| Compound | Space group | Functional | Result |
|---|---|---|---|
| BaMgCoF7 | P21/c | r2SCAN+U | average Ba Bader charge 1.77 e; average Mg Bader charge 1.79 e; average Co Bader charge 2.00 e; average F Bader charge -0.79 e |
| Y2RuAg | P4/mmm | r2SCAN | Y 4d PDOS at EF (states/eV/Y atom) 0.53; Ru 4d PDOS at EF (states/eV/Ru atom) 0.41; Ag 4d PDOS at EF (states/eV/Ag atom) 0.061 |
| Ca3Rh7Ga2 | R-3m | r2SCAN | EFG Vzz (Ga) -11.5 ×10²¹ V/m²; EFG asymmetry parameter η at the Ga site 0.00; magnitude of e²qQ/h at the Ga site 47.4 MHz; highest ν_NQR(Ga) 23.7 MHz |
| GaAl2C | P63/mmc | r2SCAN | elastic modulus c11 269 GPa; elastic modulus c12 78.3 GPa; elastic modulus c13 21.2 GPa; elastic modulus c33 260 GPa; elastic modulus c44 23.1 GPa |
| Na2YHgF8 | P-1 | r2SCAN | heat of formation -2.91 eV/atom |
| CsYbAlSe3 | Cmcm | r2SCAN+rVV10 | magnitude of e²qQ/h at the Al site 9.52 MHz; highest ν_NQR(Al) 2.74 MHz |
| Sr2Mn3O8 | C2/m | r2SCAN+U | shear modulus μ 54.4 GPa; E 144 GPa; Poisson's ratio 0.32; theoretical density 4.78 g cm⁻³; bulk modulus (K) 133 GPa; universal anisotropic index 1.1 |
| Ca4PdAu | P4/mmm | r2SCAN | Ca 3d PDOS at EF (states/eV/Ca atom) 0.29; Pd 4d PDOS at EF (states/eV/Pd atom) 0.043; Au 5d PDOS at EF (states/eV/Au atom) 0.021 |